Simulation summary

tetragonal TlSe (I4/mcm)
functional: vdW-DF-C09
theoretical band gap: 0.0 eV
lab value: band gap 0.74 eV (298 K)

wurtzite GaN (P6_3mc), +0.5% uniaxial deformation along [11-20]
functional: HSE06@PBE
theoretical band gap: 2.9 eV
lab value: unstrained GaN (wurtzite, P63mc): band gap 3.42 eV

ReMo2TaS8 (P2/m), under 3 GPa
functional: rev-vdW-DF2
theoretical band gap: 0.0 eV

GaSc3N4 (Pmmm)
functional: LDA
theoretical band gap: 0.4 eV

GaS, two-dimensional crystal
functional: GLLB-SC
theoretical band gap: 3.7 eV

W2TeO9 (Cmmm)
functional: PBEsol
theoretical band gap: 0.5 eV

SnHfPb2O6 (Pmm2), -2% (010) biaxial strain
functional: PBE
theoretical band gap: 2.7 eV

tetragonal YOCl, -1.5% (001) biaxial strain
functional: HSE06@PBE
theoretical band gap: 6.5 eV

SnGeSi (Imm2), +1.6% biaxial strain in the (100) plane, other dimensions held
functional: r2SCAN
theoretical band gap: 0.0 eV

Sn3InAu (Cc), -1.5% uniaxial deformation along [001]
functional: revPBE
theoretical band gap: 0.0 eV

SnHfMg4Si2N8 (P1), in the unit cell of Mg4SnGeSi2N8
functional: revTPSS
theoretical band gap: 2.8 eV

SiO2 (Fd-3m), +1% (111) biaxial strain
functional: GW (G0W0 from PBE)
theoretical band gap: 8.4 eV
lab value: unstrained SiO2 (phase not stated): band gap 9.0 eV (indirect)

Al3NPSb (P3m1), +3% uniaxial deformation along [11-20]
functional: PBEsol
theoretical band gap: 0.0 eV

TiHfS4 (I-4m2), (100) in-plane biaxial strain of +1.5%, no out-of-plane cell relaxation
functional: r2SCAN
remark: doubtful: the gap is so narrow that the bands may be crossed or inverted
theoretical band gap: 0.1 eV

ZrHfO4 (P-4m2)
functional: r2SCAN
theoretical band gap: 4.8 eV

HfAl2BaO6 (P4/mmm)
functional: optB86b-vdW
theoretical band gap: 2.1 eV